First-principles data

Within r2SCAN on HSE06 geometries, a tellurium-vacancy complex (Te_Si–V_Si) in Si (charge -1, spin 1/2, about Cs symmetry, nucleus: Si with 4 Si at 2.36 to 2.37 Å, 6.15 Å from the atom with the most spin, mean of 2 alike) is found to have an atomic spin population (Voronoi partitioning) of 0.014 electrons.